First-principles data

Co4FeW in F-43m by PBEsol+DMFT => largest lasting magnetic moment of any d shell in the paramagnetic regime 2.029 μ_B, maximum instantaneous local moment of a d shell 2.461 μ_B
CNi2 in P63/mmc by PBEsol+DMFT => largest lasting magnetic moment of any d shell in the paramagnetic regime 0.022 μ_B, maximum instantaneous local moment of a d shell 1.075 μ_B, quasiparticle mass renormalisation 1.224
BaSrFe2Co2P4 in C222, 1 + 1 superlattice by PBEsol+DMFT => largest lasting magnetic moment of any d shell in the paramagnetic regime 0.175 μ_B, maximum instantaneous local moment of a d shell 1.711 μ_B, quasiparticle mass renormalisation 1.235
BCRu2Y4Zn2 in Pmma, 2 + 2 superlattice by PBEsol+DMFT => largest lasting magnetic moment of any d shell in the paramagnetic regime 0.080 μ_B, maximum instantaneous local moment of a d shell 1.519 μ_B, quasiparticle mass renormalisation 1.041
Al4CoFe in P4/mmm by PBEsol+DMFT => largest lasting magnetic moment of any d shell in the paramagnetic regime 0.343 μ_B, maximum instantaneous local moment of a d shell 1.613 μ_B, quasiparticle mass renormalisation 1.657
CoPt2W in Cmcm by PBEsol+DMFT => largest lasting magnetic moment of any d shell in the paramagnetic regime 0.412 μ_B, maximum instantaneous local moment of a d shell 1.503 μ_B, quasiparticle mass renormalisation 1.373
FeMnNi4Pt2 in P-4m2, 1 + 1 superlattice by PBEsol+DMFT => largest lasting magnetic moment of any d shell in the paramagnetic regime 3.648 μ_B, maximum instantaneous local moment of a d shell 3.796 μ_B
FeHf3Se2Zr3 in P-62m, 1 + 1 superlattice by PBEsol+DMFT => largest lasting magnetic moment of any d shell in the paramagnetic regime 0.276 μ_B, maximum instantaneous local moment of a d shell 1.748 μ_B, quasiparticle mass renormalisation 1.089
CuMnZn3Zr in R3m by PBEsol+DMFT => largest lasting magnetic moment of any d shell in the paramagnetic regime 2.487 μ_B, maximum instantaneous local moment of a d shell 2.963 μ_B
Mn2Pd4SiGe in Amm2, 1 + 1 superlattice by PBEsol+DMFT => largest lasting magnetic moment of any d shell in the paramagnetic regime 3.804 μ_B, maximum instantaneous local moment of a d shell 3.898 μ_B
AlCo2Cu2GaRu2 in P4mm, 1 + 1 superlattice by PBEsol+DMFT => largest lasting magnetic moment of any d shell in the paramagnetic regime 0.584 μ_B, maximum instantaneous local moment of a d shell 1.530 μ_B, quasiparticle mass renormalisation 1.649
HfIr2Ti in P4/mmm, 1 + 1 superlattice by PBEsol+DMFT => largest lasting magnetic moment of any d shell in the paramagnetic regime 0.209 μ_B, maximum instantaneous local moment of a d shell 1.582 μ_B, quasiparticle mass renormalisation 1.110
LaYFe2C4 in P1, 2 + 2 superlattice by PBEsol+DMFT => largest lasting magnetic moment of any d shell in the paramagnetic regime 0.741 μ_B, maximum instantaneous local moment of a d shell 1.877 μ_B, quasiparticle mass renormalisation 1.742
Al4FeMn in P4/mmm by PBEsol+DMFT => largest lasting magnetic moment of any d shell in the paramagnetic regime 1.058 μ_B, maximum instantaneous local moment of a d shell 2.087 μ_B, quasiparticle mass renormalisation 2.212
CoNi in P4/nmm by PBEsol+DMFT => largest lasting magnetic moment of any d shell in the paramagnetic regime 0.935 μ_B, maximum instantaneous local moment of a d shell 1.660 μ_B, quasiparticle mass renormalisation 2.378
As2HfRh2 in P-3m1 by PBEsol+DMFT => largest lasting magnetic moment of any d shell in the paramagnetic regime 0.048 μ_B, maximum instantaneous local moment of a d shell 1.195 μ_B, quasiparticle mass renormalisation 1.072